First-principles data

Task: estimate the r2SCAN with spin–orbit coupling result for hole-type charge carriers in LaCuW2O8 (lanthanum copper tungsten oxide) in P-1 (remark: The undoped crystal's own electrons and holes change the coefficient by 10 μV/K or more up to 10¹⁸ per cm³ at 900 K, and the second set's often at heavier doping and lower temperature too. Those values hang on the gap, and on giving electrons and holes the same relaxation time. r2SCAN usually makes a gap too narrow. HSE06 gives these bands a gap of 2.64 eV).
Answer: thermoelectric power (TEP) at room temperature with doping of 1e+18 per cubic centimetre 695 μV/K, thermoelectric power (TEP) at room temperature with doping of 1e+19 per cubic centimetre 497 μV/K, thermoelectric power (TEP) at room temperature with doping of 1e+20 per cubic centimetre 299 μV/K and thermoelectric power (TEP) at room temperature with doping of 1e+21 per cubic centimetre 107 μV/K

Q: What does r2SCAN+rVV10 give for InAl2Sb3 in Cc?
A: The highest lattice vibrational frequency is 327 cm⁻¹, the highest Γ-point LO phonon wavenumber is 325 cm⁻¹, the average phonon frequency ⟨ω⟩ is 172 cm⁻¹, the Debye temperature ΘD based on the mean phonon frequency ⟨ω⟩ is 330 K, the largest phonon band gap is 106 cm⁻¹ and the phonon zero-point energy EZP is 32.0 meV per atom.

Task: estimate the DFT-r2SCAN result for CoPdP in P4/nmm.
Answer: per-axis rms displacement of Co atoms from equilibrium at 298 K 0.064 angstrom, per-axis rms displacement of Pd atoms from equilibrium at 298 K 0.090 angstrom and per-axis rms displacement of P atoms from equilibrium at 298 K 0.067 angstrom

Task: estimate the r2SCAN+U result for MgNi4O8 in R-3m (at 600 K).
Answer: κ-weighted median phonon group velocity for transport along the least conductive direction 2.3 km s⁻¹ and median relaxation time τ of the heat carriers in the most thermally resistive direction 11 ps

Task: estimate the DFT-r2SCAN result for HgB4O7 in Pmn21 (remark: signs depend on the cell's orientation).
Answer: electronic term of the EO tensor element r13 1.19 pm/V, electronic term of the EO tensor element r23 1.69 pm/V, electronic term of the EO tensor element r33 -1.26 pm/V, electronic term of the EO tensor element r42 1.71 pm/V and electronic term of the EO tensor element r51 1.18 pm/V

Q: What does DFT-r2SCAN give for SrHBr in P4/nmm (at T = 300 K)?
A: The cubic anharmonic force as a percentage of the harmonic force at classical thermal displacements is 19, the Γ_4ph as a percentage of Γ_total for heat-carrying phonons is 22 and the wave-like tunneling share of κL in percent is 3.

Measurements on LiH (Fm-3m) find a static permittivity of 12.9 (298 K, lithium-7 isotope).
Task: estimate the DFT-r2SCAN result for NaCl-type LiH.
Answer: static k value 13.4

Q: What does HSE06 with spin–orbit coupling give for electron transport in Li2PtH6 (lithium platinum hydride) in Fm-3m?
A: The (PF/τ)_max (300 K) is 8.3 ×10¹⁰ W/(m K² s), the (PF/τ)_max (600 K) is 23 ×10¹⁰ W/(m K² s) and the (PF/τ)_max (900 K) is 42 ×10¹⁰ W/(m K² s).

Experimentally, NaAlSiO4 (nepheline, P63) has a static permittivity of 6.2 (at 50 Hz).
Q: What does DFT-r2SCAN give for NaAlSiO4 in P213 (remark: has imaginary modes)?
A: The static k value is 6.3.

Q: What does r2SCAN+rVV10 give for AuSO4 in P-1?
A: The constant-volume specific heat capacity at 298 K is 0.338 J/g·K.

Q: What does r2SCAN with spin–orbit coupling give for electron transport in MgAl2O4 spinel in Fd-3m?
A: The (PF/τ)_max (300 K) is 2.6 ×10¹⁰ W/(m K² s), the (PF/τ)_max (600 K) is 7.2 ×10¹⁰ W/(m K² s) and the (PF/τ)_max (900 K) is 13 ×10¹⁰ W/(m K² s).

Q: What does DFT-r2SCAN give for the Ho-Au-In compound HoAuIn in P-62m?
A: The Tc (μ* = 0.10, no 4f moments) is 0.00 K and the Tc (μ* = 0.16, no 4f moments) is 0.00 K.

Q: What does r2SCAN+U give for CaV2O4 in P21/c (remark: without LO-TO splitting)?
A: The highest optical phonon frequency at Γ is 680 cm⁻¹.

Q: What does r2SCAN+U give for Y2MoO5 in Pnma?
A: The constant-volume specific heat capacity at 298 K is 0.438 J/g·K.

Q: What does r2SCAN with spin–orbit coupling give for Cu2HgGeTe2S2 in Fmm2 (remark: The undoped crystal's own electrons and holes change the coefficient by 10 μV/K or more up to 10²⁰ per cm³ at 300 K, up to 10²⁰ at 600 K and up to 10²¹ at 900 K, and the second set's often at heavier doping and lower temperature too. Those values, of which some even have their sign reversed, hang on the overlap, and on giving electrons and holes the same relaxation time. r2SCAN can close a real gap. HSE06 gives these bands a gap of 0.40 eV)?
A: The thermopower S (undoped, a direction, 300 K) is 31 μV/K, the thermopower S (undoped, a direction, 600 K) is 40 μV/K, the thermopower S (undoped, a direction, 900 K) is 30 μV/K, the b-axis Seebeck coefficient αb (undoped, T = 300 K) is -67 μV/K, the b-axis Seebeck coefficient αb (undoped, T = 600 K) is -86 μV/K and the b-axis Seebeck coefficient αb (undoped, T = 900 K) is -88 μV/K.

Q: What does DFT-r2SCAN give for Cu2FeSiSe4 in I-42m (at T = 300 K)?
A: The cubic anharmonic force as a percentage of the harmonic force at classical thermal displacements is 21, the Γ_4ph as a percentage of Γ_total for heat-carrying phonons is 14 and the wave-like tunneling share of κL in percent is 2.

Task: estimate the r2SCAN with spin–orbit coupling result for electron transport in Zn3(AsO4)2 in P21/c.
Answer: thermoelectric power (TEP) at 900 K with doping of 1e+18 per cubic centimetre -505 μV/K, thermoelectric power (TEP) at 900 K with doping of 1e+19 per cubic centimetre -309 μV/K and thermoelectric power (TEP) at 900 K with doping of 1e+20 per cubic centimetre -134 μV/K

Task: estimate the r2SCAN with spin–orbit coupling result for Cd3ZnO4 in Cmmm (remark: The undoped crystal's own electrons and holes change the coefficient by 10 μV/K or more up to 10¹⁹ per cm³ at 300 K, up to 10²⁰ at 600 K and up to 10²⁰ at 900 K, and the second set's often at heavier doping and lower temperature too. Those values, of which some even have their sign reversed, hang on the gap, and on giving electrons and holes the same relaxation time. r2SCAN usually makes a gap too narrow. HSE06 gives these bands a gap of 0.92 eV).
Answer: undoped conductivity σ along lattice vector a divided by scattering time τ at room temperature 0.25 ×10¹⁸ per Ω m s, undoped conductivity σ along lattice vector a divided by scattering time τ at 600 K 1.8 ×10¹⁸ per Ω m s, undoped conductivity σ along lattice vector a divided by scattering time τ at 900 K 4.5 ×10¹⁸ per Ω m s, undoped electrical conductivity over relaxation time along the b axis at room temperature 0.31 ×10¹⁸ per Ω m s, undoped electrical conductivity over relaxation time along the b axis at 600 K 2.1 ×10¹⁸ per Ω m s and undoped electrical conductivity over relaxation time along the b axis at 900 K 5.1 ×10¹⁸ per Ω m s

Q: What does DFT-r2SCAN give for ε-ZrH2?
A: The ωp is 3.7 eV, the r.m.s. band velocity at the Fermi level is 0.53 ×10⁶ m/s, the electronic density of states N(EF) for both spin directions is 0.18 per eV per atom, the λe-ph is 0.22, the λtr is 0.23 and the phonon energy ħω where cumulative λtr(ω) reaches λtr/2 is 18 meV.

Task: estimate the DFT-r2SCAN result for ZnSc2GeO6 in R3 (at T = 300 K).
Answer: lattice component of thermal conductivity (κl) 5.8 W/mK, κ_lat without phonon-isotope scattering 5.8 W/mK, κ_lat (grain size 100 nm) 3.8 W/mK, lattice thermal diffusivity αL 2.0 mm²/s, isochoric volumetric heat capacity 2.90 MJ/(m³ K) and anharmonic phonon line width in % of frequency (heat-capacity-weighted average) 2.3

Task: estimate the r2SCAN+rVV10 result for BaAu2GeSe4 in I222.
Answer: volume 27.5 Å^3/atom

Q: What does r2SCAN with spin–orbit coupling give for hole-type charge carriers in Mg2Nb2O7 (magnesium niobium oxide) in C2/m?
A: The thermoelectric power (TEP) at 600 K with doping of 1e+18 per cubic centimetre is 701 μV/K, the thermoelectric power (TEP) at 600 K with doping of 1e+19 per cubic centimetre is 503 μV/K, the thermoelectric power (TEP) at 600 K with doping of 1e+20 per cubic centimetre is 310 μV/K and the thermoelectric power (TEP) at 600 K with doping of 1e+21 per cubic centimetre is 143 μV/K.

Q: What does DFT-r2SCAN give for LaMgAuP2 (lanthanum magnesium gold phosphide) in P3m1?
A: The volume is 21.8 Å^3/atom.

Q: What does DFT-r2SCAN give for ScNbO4 (scandium niobium oxide) in Pnc2 (at T = 300 K)?
A: The wavenumber below which modes carry 50% of the heat in a polycrystal with 100 nm grains is 101 cm⁻¹ and the wavenumber below which modes carry 90% of the heat in a polycrystal with 100 nm grains is 276 cm⁻¹.

Task: estimate the HSE06 with spin–orbit coupling result for hole-type charge carriers in ordered Mg0.5Zn0.5Te in Pmn21.
Answer: thermoelectric power (TEP) at room temperature with doping of 1e+18 per cubic centimetre 484 μV/K, thermoelectric power (TEP) at room temperature with doping of 1e+19 per cubic centimetre 293 μV/K, thermoelectric power (TEP) at room temperature with doping of 1e+20 per cubic centimetre 129 μV/K and thermoelectric power (TEP) at room temperature with doping of 1e+21 per cubic centimetre 33 μV/K

Q: What does DFT-r2SCAN give for Ga2TiO5 (gallium titanium oxide) in C2/c?
A: The heat of formation is -2.49 eV atom⁻¹.

Q: What does r2SCAN with spin–orbit coupling give for hole-type charge carriers in CaBi3O6 (calcium bismuth oxide) in R-3 (remark: The undoped crystal's own electrons and holes change the coefficient by 10 μV/K or more up to 10²¹ per cm³ at 300 K, up to 10²¹ at 600 K and up to 10²¹ at 900 K, and the second set's often at heavier doping and lower temperature too. Those values hang on the overlap, and on giving electrons and holes the same relaxation time. r2SCAN can close a real gap. HSE06 gives these bands no gap)?
A: The thermoelectric power (TEP) at 600 K with doping of 1e+18 per cubic centimetre is 16 μV/K, the thermoelectric power (TEP) at 600 K with doping of 1e+19 per cubic centimetre is 16 μV/K, the thermoelectric power (TEP) at 600 K with doping of 1e+20 per cubic centimetre is 15 μV/K and the thermoelectric power (TEP) at 600 K with doping of 1e+21 per cubic centimetre is 3 μV/K.

Task: estimate the r2SCAN with spin–orbit coupling result for Ga2Te5 in Cc (remark: The undoped crystal's own electrons and holes change the coefficient by 10 μV/K or more up to 10¹⁹ per cm³ at 900 K, and the second set's often at heavier doping and lower temperature too. Those values hang on the gap, and on giving electrons and holes the same relaxation time. r2SCAN usually makes a gap too narrow. HSE06 gives these bands a gap of 1.11 eV).
Answer: intrinsic Seebeck coefficient along the direction of highest electrical conductivity at 600 K -317 μV/K, intrinsic Seebeck coefficient along the direction of highest electrical conductivity at 900 K -226 μV/K, thermoelectric power of the undoped crystal along its second-best conducting axis at 600 K 180 μV/K, thermoelectric power of the undoped crystal along its second-best conducting axis at 900 K 159 μV/K, intrinsic thermopower along the third most conductive direction at 600 K 232 μV/K and intrinsic thermopower along the third most conductive direction at 900 K 158 μV/K

Q: What does r2SCAN+U give for Li2FeSiO4 in Pmn21 (at T = 600 K)?
A: The frequency at which the normalised accumulated lattice thermal conductivity reaches 50% is 71 cm⁻¹ and the frequency at which the normalised accumulated lattice thermal conductivity reaches 90% is 207 cm⁻¹.

Task: estimate the HSE06 with spin–orbit coupling result for electrons in NH6PO4 in I-42d.
Answer: thermoelectric power (TEP) at 600 K with doping of 1e+18 per cubic centimetre -499 μV/K, thermoelectric power (TEP) at 600 K with doping of 1e+19 per cubic centimetre -303 μV/K and thermoelectric power (TEP) at 600 K with doping of 1e+20 per cubic centimetre -127 μV/K

Task: estimate the HSE06 with spin–orbit coupling result for electron transport in ordered Mg0.4Cd0.6Se in I-4m2.
Answer: thermoelectric power (TEP) at 900 K with doping of 1e+18 per cubic centimetre -405 μV/K, thermoelectric power (TEP) at 900 K with doping of 1e+19 per cubic centimetre -216 μV/K and thermoelectric power (TEP) at 900 K with doping of 1e+20 per cubic centimetre -72 μV/K

Task: estimate the DFT-r2SCAN result for ZnSnP2 (zinc tin phosphide) in P-4m2.
Answer: average vibrational frequency of the zinc atoms 150 cm⁻¹, average vibrational frequency of the tin atoms 138 cm⁻¹ and average vibrational frequency of the phosphorus atoms 296 cm⁻¹